DFT results

- FrLiMgTe2 (space group I-4m2), Cs substituting for Fr, 1 in 5: HISS computed widest gap near the Fermi level 3.507 eV, computed gap between filled and empty levels 3.507 eV
- Cd2HgSSeTe (space group C2): MS2 (remark: doubtful: it includes the strain energy of another functional's geometry) energy of mixing from Cd3SSeTe and Hg3SSeTe in the Imm2 structure -9.610 meV/atom
- Ca5MgGa2 (space group Fmmm), Sr substituting for Ca (Sr_Ca) (14-fold site), 1 of 20 replaced: r2SCAN substitution energy 0.21 eV
- Ta7NbN4 (space group P3m1), C substituting for N (C_N) (site 4 of 4), 1 of 16 replaced: HSE06 substitution energy 0.24 eV
- V2MnRu3 (space group P4/mmm), (101) face, thickness t = 5.7 Å: r2SCAN (remark: not the ground state) magnetic moment 1.01 μB per atom
- Ti2IrAl3 (space group P63/mmc), Co substituting for Ir (Co_Ir), 1 of 6 replaced: r2SCAN lattice constant a 5.137 Å, lattice constant c 8.075 Å, mean distance from the doped site to its 6 nearest neighbours 2.470 Å, change in volume per atom -0.773 %
- Sc2MnCo3 (space group P-3m1): r2SCAN density of states within about 0.4 eV of the Fermi level 0.478 states/eV per atom, spin polarisation near the Fermi level -4.81 %, largest spin moment on one atom 3.313 μB
- VMo3Ga2C2 (space group P3m1), neutral C on the Ga site (C_Ga) (next to 6 Ga and 6 Mo), 32 atoms/cell: r2SCAN+D3(BJ)+SOC density of states within about 0.4 eV of the Fermi level 0.533 states/eV per atom
- Ba3Al2O6 (space group I4/mmm): MACE-MPA-0 (machine-learned potential) volume 15.3 Å³ per atom
- Ti6CBi2 (space group I4/mmm): MACE-MPA-0 (machine-learned potential) (remark: doubtful: it relaxed to a cell whose proportions differ from the given one's by over 8%) lowest optical phonon at the zone centre (negative if imaginary) 48.48 cm⁻¹
- Ni6SiS2 (space group I4mm), (100) face, thickness t = 5.2 Å: HSE06 (remark: doubtful: it includes the strain energy of another functional's geometry) surface energy 1.31 J/m²
- Zr4NbC5 (space group R-3m), neutral Zr monovacancy (V_Zr) (site 1 of 2), 30-atom supercell, elemental reference states: PBEsol formation energy 8.49 eV